First-principles data

## Ag2CdSnS2Se2 (Fmm2)
SevenNet-l3i5 (machine-learned potential) results
lowest optical phonon at the zone centre (negative if imaginary): 34.19 cm⁻¹

## Ba2MgCaSe4 (P2/m)
DFT (r2SCAN) results
lowest optical phonon at the zone centre (negative if imaginary): 54.95 cm⁻¹
mean electronic relative permittivity: 5.315
long-wavelength refractive index (mean over directions): 2.305

## bixbyite In2O3, +2.4% biaxial strain in the (001) plane, other dimensions held
DFT (r2SCAN) results
lowest optical phonon at the zone centre (negative if imaginary): 99.55 cm⁻¹
mean electronic relative permittivity: 4.502
long-wavelength refractive index (mean over directions): 2.122
lab value: unstrained In2O3 (Ia-3): electronic permittivity = 4.5, refractive index = 1.95 (at 1250 nm)

## LiO8 (Cm), +1.5% shear strain between [010] and [100]
DFT (r2SCAN) results
lowest optical phonon at the zone centre (negative if imaginary): 35.40 cm⁻¹

## CsRb2I3 (P-3m1)
PET-MAD-S 1.6 (machine-learned potential) results
lowest optical phonon at the zone centre (negative if imaginary): 37.19 cm⁻¹

## Hg2ZnSeTe2 (I-4m2)
DFT (LDA) results
lowest optical phonon at the zone centre (negative if imaginary): 24.79 cm⁻¹

## Sr2SeTe (R3m)
DFT (r2SCAN) results
lowest optical phonon at the zone centre (negative if imaginary): 23.68 cm⁻¹
mean lattice thermal conductivity at 300 K: 2.283 W/(m K)
lattice thermal conductivity across the c axis at 300 K: 2.602 W/(m K)
lattice thermal conductivity along the c axis at 300 K: 1.643 W/(m K)
mean lattice thermal conductivity at 300 K with a single isotope of each element: 2.299 W/(m K)

## Cu3S2Se (R3m)
DFT (r2SCAN) results
lowest optical phonon at the zone centre (negative if imaginary): 56.88 cm⁻¹

## Hf3ZrGe4Sb4 (I4mm)
PET-OMat-S (machine-learned potential) results
lowest optical phonon at the zone centre (negative if imaginary): 74.97 cm⁻¹

## RbPtO6Br (P312), on the lattice of RbPtO6I
DFT (PBEsol) results
lowest optical phonon at the zone centre (negative if imaginary): 60.36 cm⁻¹

## CaSn2Sb (P4/mmm), -4.5% biaxial strain in the (001) plane
PET-OMat-S (machine-learned potential) results
lowest optical phonon at the zone centre (negative if imaginary): 25.70 cm⁻¹

## Cu2SnSiO6 (Pmm2), +2.25% shear strain between [100] and [010]
hybrid DFT (HSE06) results
remark: not the ground state
lowest optical phonon at the zone centre (negative if imaginary): 22.51 cm⁻¹

## CsIF (I4/mmm)
DFT (r2SCAN) results
lowest optical phonon at the zone centre (negative if imaginary): 29.67 cm⁻¹

## Ga7P2Sb5 (R3m)
PET-MAD-S 1.6+D3(BJ) (machine-learned potential) results
remark: metallic, and in good metals electrons carry most of the heat; the lattice part leaves out scattering by electrons, so may be too high
lowest optical phonon at the zone centre (negative if imaginary): 29.94 cm⁻¹
mean lattice thermal conductivity at 300 K: 17.91 W/(m K)
lattice thermal conductivity across the c axis at 300 K: 19.27 W/(m K)
lattice thermal conductivity along the c axis at 300 K: 15.19 W/(m K)
mean lattice thermal conductivity at 300 K with a single isotope of each element: 18.26 W/(m K)

## TaNbRu3 (Cmcm)
hybrid DFT (HSE06) results
lowest optical phonon at the zone centre (negative if imaginary): 75.71 cm⁻¹

## Bi2Pd (I4/mmm)
MACE-MPA-0 (machine-learned potential) results
lowest optical phonon at the zone centre (negative if imaginary): 36.92 cm⁻¹

## Ca2MgCo2 (Immm)
DFT (r2SCAN) results
remark: doubtful: it relaxed to a cell whose proportions differ from the given one's by over 8%
lowest optical phonon at the zone centre (negative if imaginary): -358.0 cm⁻¹

## COS (R3m)
r2SCAN+D3(BJ) results
lowest optical phonon at the zone centre (negative if imaginary): 103.5 cm⁻¹

## ordered BCl1.5I1.5 (P-6), at 1.5 GPa
HSE06+D3 results
lowest optical phonon at the zone centre (negative if imaginary): 36.14 cm⁻¹

## ordered InAs0.8Sb0.2 (I-4m2), +1.6% uniaxial strain along [001]
PET-OMAD-S+D3(BJ) (machine-learned potential) results
lowest optical phonon at the zone centre (negative if imaginary): 34.12 cm⁻¹

## RbNaMg2P2 (P4mm)
DFT (r2SCAN) results
lowest optical phonon at the zone centre (negative if imaginary): 83.24 cm⁻¹
mean electronic relative permittivity: 5.655
long-wavelength refractive index (mean over directions): 2.378

## LaYO4 (P1)
DFT (r2SCAN) results
lowest optical phonon at the zone centre (negative if imaginary): 121.9 cm⁻¹
mean electronic relative permittivity: 3.992
long-wavelength refractive index (mean over directions): 1.998

## AsCl2Br (P1), at 6 GPa
HSE06+D3 results
lowest optical phonon at the zone centre (negative if imaginary): 73.82 cm⁻¹

## hexagonal WSi2, +1.6% uniaxial strain along [11-20]
DFT (LDA) results
lowest optical phonon at the zone centre (negative if imaginary): 152.8 cm⁻¹

## KAgSe (Cmcm)
HSE12s results
lowest optical phonon at the zone centre (negative if imaginary): 44.57 cm⁻¹

## TaTiWMo (P4mm)
DFT (PBEsol) results
lowest optical phonon at the zone centre (negative if imaginary): 114.9 cm⁻¹
resistivity from phonons at 300 K (in the basal plane): 14.15 μΩ cm
resistivity from phonons at 300 K (along c): 14.23 μΩ cm
electron-phonon coupling constant λ: 0.776
electrons' mean free path at 300 K: 4.241 nm

## AlAsS3Se (P1)
DFT (PBEsol) results
lowest optical phonon at the zone centre (negative if imaginary): 63.85 cm⁻¹
mean electronic relative permittivity: 6.643
long-wavelength refractive index (mean over directions): 2.577

## Zn3Al (Imm2)
DFT (r2SCAN) results
lowest optical phonon at the zone centre (negative if imaginary): 64.50 cm⁻¹

## ε-InSe
r2SCAN+D3(BJ) results
lowest optical phonon at the zone centre (negative if imaginary): 17.61 cm⁻¹

## Ta2NiIrPt2Zn2 (C222), +1.6% biaxial strain in the (001) plane
DFT (r2SCAN) results
lowest optical phonon at the zone centre (negative if imaginary): 62.52 cm⁻¹

## Ti4NiPd (P4/mmm)
hybrid DFT (HSE06) results
lowest optical phonon at the zone centre (negative if imaginary): 110.0 cm⁻¹

## wurtzite GaN (P63mc), +6.75% shear strain between [1-100] and [11-20]
HISS results
lowest optical phonon at the zone centre (negative if imaginary): 148.1 cm⁻¹